At the r²SCAN level, an In atom (bonded to 6 O; 3.61 Å from the defect) at interstitial H (charge -1; as H on metal; nearest metals Zn at 1.8 Å, In at 2.0 Å, In at 3.3 Å, In at 3.3 Å and In at 3.4 Å) in amorphous In-Zn-O with In:Zn = 5:1 (remark: not checked against measurements; a learned potential made the glass; usually not the lowest form at this charge; without the cell's charged background, about 0.2 eV higher per unit of positive charge; with the core hole its sign may differ) shows an In 1s XPS binding energy shift (initial-state approximation) referenced to the mean of all In sites in the defect-free film of -0.82 eV and a defect-induced initial-state shift in the In 1s binding energy of the same atom of -0.17 eV.

At the r²SCAN level, an extra F atom in amorphous Cu50Ta50 (mean over cells, at the most stable site) (remark: a learned potential made the glass) shows a d_min(F–host) of 2.13 Å and a number of nearest neighbors of F of 4.

At the LAK on r2SCAN geometries level, an O atom (bonded to 3 Ga at 1.85 to 1.96 Å) in amorphous InGaZnO_x (In/Ga/Zn molar ratio 2/3/1) (quenched, defect-free, sample ID 3) (remark: such values missed their lab check; a learned potential made the glass) shows a ¹⁷O QCC (C_Q) of 6.06 MHz.

At the r2SCAN with HSE06 band edges level, N on O's site in ZrSiO4 (space group I41/amd) (in the growth that favours it most, with chemical potentials relative to the elements of -1.03 eV for N and -3.85 eV for O) (remark: an unsure finite-size correction; not checked against measurements) shows an energy of formation for net charge +5 with the electron chemical potential at the VBM of -3.74 eV and an energy of formation for net charge +4 with the electron chemical potential at the VBM of -3.34 eV.

According to PBEsol, the band of the bend of SH bonded to Mo (one mode per cell) at the reacting site after the step O-MoCl4* + H2S → O-MoCl3(SH)* + HCl (earlier: MoCl5 binds at O-H and loses Cl as HCl) on α-cristobalite SiO₂(101) with a single-silanol density of 4.9 nm⁻² (in-plane cell area of 1.6 nm²) (remark: not checked against measurements; the product may have lower forms) has an IR intensity per cell with the field normal to the surface of 1.5 km/mol.

According to PBEsol on HSE06 geometries, La_Hf–C_O in ordered Hf₀.₅Zr₀.₅O₂ (space group Pc) (polar orthorhombic phase, Hf and Zr in alternate (001) planes, charge 0, spin 1/2, on the O site with 2 Hf and 2 Zr at a mean 2.19 Å, about C1 symmetry, nucleus: Zr with 7 O at 2.00 to 2.58 Å and 1 C at 2.15 Å, 2.15 Å from the atom with the most spin) (remark: this charge is never the stable one; the sign means little, as η is near 1) has a CQ(⁹¹Zr) of -38.1 MHz.

According to PBEsol ΔSCF on r2SCAN geometries, N_B–C_B in h-BN (at the measured lattice, charge -1, atom: N with 2 N at 1.45 to 1.46 Å, part of the defect) (remark: such values missed their lab check) has a ΔEB(N 1s) relative to the perfect crystal of -1.82 eV.

According to PBEsol on r2SCAN geometries, an Co atom inserted into amorphous Sc₂O₃ (mean over the most stable site of each cell) (remark: not checked against measurements; a learned potential made the glass) has a (3+/2+) triple donor level above the valence band of 1.60 eV, a (2+/+) double donor level above the valence band of 1.79 eV, a (+/0) donor level above the valence band of 2.57 eV and a (0/-) acceptor level above the valence band of 3.08 eV.

According to harmonic transition-state theory on r2SCAN+rVV10//rev-vdW-DF2, the reaction SiH3OC(CH3)(CHC(CH3)(O))* → acac* + SiH3* on Ru(10-11) (acac: acetylacetonate) (remark: the same calculation in rev-vdW-DF2 missed its lab check on barriers; a lower, chelated state may have been missed; the path may rise further; it probably has a faster way to split; only an estimate, as no saddle converged) has a log₁₀ of the forward rate constant kf (s⁻¹) at 200 °C of 11.8, a log₁₀ of the forward rate constant kf (s⁻¹) at 300 °C of 12.0 and a log₁₀ of the forward rate constant kf (s⁻¹) at 400 °C of 12.1.

At the TASK level, N-decorated O vacancy near the interface of amorphous Al₂O₃ on amorphous InGaZnO₄ (in the amorphous Al₂O₃, 0.6 Å away from interface 1) (remark: one site in one model; a metastable level in HSE06; the defect moves or rebonds away from this site; includes a wider rearrangement of the stack; its depth differs with its charge; the same calculation in HSE06 missed its lab check) shows a Fermi level above the amorphous InGaZnO₄ VBM at which charge states +3 and +2 have equal formation energy of 1.02 eV.

According to rev-vdW-DF2, the band of the umbrella of CH3 bonded to Ir (one mode per cell) at the reacting site after the step SiMe3* → SiMe2* + Me* (earlier: SiMe3(NMe2) dissociates at its bond to NMe2) on bare Ir(111) (1.0 nm² cell) (remark: not checked against measurements; the product may have lower forms) has an IR intensity per cell with the field normal to the surface of 0.1 km/mol.

At the BEEF-vdW on rescaled rev-vdW-DF2 geometries level, substitutional Sn at the Si site 5.1 Å below the Si/Ti-terminated Ti₅Si₃(0001) surface (remark: the same calculation in rev-vdW-DF2 missed its lab check on pure metals) shows an energy to substitute tin for silicon, with solid α-tin and solid silicon as reservoirs of 1.69 eV.

According to a mean-field microkinetic model on r2SCAN+rVV10//rev-vdW-DF2 (worse than guessing on published processes), thermal atomic layer deposition of IrAl on the Al/Ir-terminated IrAl(110) surface with Ir(acac)(CO)₂ followed by Al(CH₃)₂Cl and then H₂ (doses: 10 Pa for 2 s then 100 Pa for 10 s then 100 Pa for 10 s, with 5 s purges, acac: acetylacetonate) (remark: this model missed its lab check; growth from the precursor alone may be false; the model has no sink for the precursor's carbon, so any that stays limits growth; some by-products' volatility is assumed; no growth of IrAl; that may be false, as this functional puts deposition too far uphill; not yet steady) has a net Al GPC at 400 °C of 0.17 atoms/nm².

At the TASK level, near-interface V_N, SiO₂ on the polar faces of Al₀.₂₅Ga₀.₇₅N (3.9 Å into the Al0.25Ga0.75N from interface 1, the metal face, (0001), of Al0.25Ga0.75N against SiO2, at a site bonded to 2 Al + 2 Ga) (remark: one site in one model; shallow levels aren't counted; includes a wider rearrangement of the stack) shows a thermodynamically stable charge state for EF at the Al₀.₂₅Ga₀.₇₅N valence band maximum of 3 e and a thermodynamically stable charge state at EF = E_CBM in Al₀.₂₅Ga₀.₇₅N of -1 e.

At the transition-state theory on rev-vdW-DF2//r2SCAN+rVV10 level, the etch step (*Ge)3GeCl + NH3(g) → (*Ge)3Ge(NH2) + HCl(g) (NH3 replacing Cl) on Ge(111) with a single chlorine atom chemisorbed on each first-layer germanium atom (simulation cell of 1.25 nm²) (remark: r2SCAN+rVV10 missed its lab check on barriers; other bonds change too; this method's largest rise lies between other states) shows a decadic logarithm of the barrier-crossing rate constant in s⁻¹ from the adsorbed state at 25 °C of 0.5.

According to r2SCAN+rVV10 with HSE06 band edges, the B_Ge defect in ordered GeSe₀.₂₅S₀.₇₅ (space group P-1) (ordered alloy, host site 2i (neighbors: 2 × S, 1 × Se, ⟨d⟩ = 2.47 Å)) (remark: this method missed its lab check on levels) has a ZPL energy for hole capture by the -1 charge state of 0.97 eV.